Computed values

formula & space group & case & method & result & measured \\
\hline
NbKCl$_{3}$ & P6$_{3}$/mmc & - & r2SCAN meta-GGA & atomic volume 25.9 Å³ per atom & - \\
CoF4 & I41md & - & a test of r2SCAN+U's magnetic order (no splitting calculated) & HSE06 mean altermagnetic band splitting 0.000 eV & - \\
BaScBO$_{6}$C & R3c & - & r2SCAN meta-GGA & D$_{calc}$ 3.87 g/cm3; formation energy with respect to competing phases 19 meV atom⁻¹; cohesive energy (E$_{coh}$) 6.53 eV per atom & - \\
BaSbO$_{5}$H$_{3}$ & C2/m & - & r2SCAN+rVV10 & atomic volume 10.9 Å³ per atom & - \\
Li$_{7}$PH$_{4}$ & I4/mmm & - & r2SCAN meta-GGA & magnetization M 0.00 Bohr magnetons per atom & - \\
FeMgGe & P4/nmm & NM calculation & r2SCAN meta-GGA & D$_{calc}$ 5.48 g/cm3; cohesive energy (E$_{coh}$) 3.41 eV per atom; density of states at the Fermi level 0.766 per eV per atom & - \\
Fe$_{6}$K$_{2}$O$_{11}$ & P1 & - & r2SCAN+U & magnetization M 0.00 Bohr magnetons per atom & - \\
PbLi$_{2}$F$_{6}$ & P-31m & - & r2SCAN+rVV10 & computed smallest direct gap 4.02 eV & - \\
SnI$_{2}$ & Pnma & - & r2SCAN+rVV10 & ΔH$_{f}$ -0.52 eV per atom & SnI2 (monoclinic, C2/m): formation enthalpy = -144 kJ/mol, or -0.497 eV/atom \\
PtYSi$_{2}$ & Immm & temperature: 1200 & PET-MAD, by classical dynamics at 300 K & coefficient of linear thermal expansion (CLTE) at 300 K from MD simulations using a universal machine-learning potential 9.5 ppm/K & - \\
RbBF$_{4}$ & I-42m & - & DD-r2SCANH with spin-orbit coupling & energy by which the lowest direct gap exceeds the band gap with the DD-r2SCANH functional 0.00 eV & - \\
AgPI$_{2}$F$_{6}$ & P2/m & - & r2SCAN meta-GGA & magnetization M 0.00 Bohr magnetons per atom & - \\
CuDyGe & P6$_{3}$mc & - & DFT (PBE) & atomic volume 19.1 Å³ per atom & - \\
Ir$_{2}$PmP$_{2}$ & P3$_{1}$21 & - & r2SCAN meta-GGA & ΔH$_{f}$ -1.09 eV per atom & - \\
Ca2CdN2 & I4/mmm & - & r2SCAN meta-GGA & magnetization M 0.00 Bohr magnetons per atom & - \\
MnSrF$_{5}$ & C2/c & - & r2SCAN+U & ΔH$_{f}$ -3.42 eV per atom & - \\